{"compound": "elementary step CH3C(CH2)N* → CH3C(CH)N* + H* at the Co/Si-terminated (100) surface of CoSi", "method": "optB88-vdW//rev-vdW-DF2", "remark": "the same calculation in rev-vdW-DF2 missed its lab check", "ETS − EIS, with the adsorbed reactant as initial state [eV]": 0.68}